Task: estimate the r2SCAN result for the perfect 60° dislocation in ZnTe in No. 216 (Burgers vector 1/2⟨110⟩, line along ⟨110⟩, glide plane (111), lowest core structure found, dipole array with cores 20 Å apart) (remark: not checked against measurements).
Answer: shortest Zn-Te bond length at the Zn core 2.52 Å and largest Zn–Te bond distance at the Zn core 2.86 Å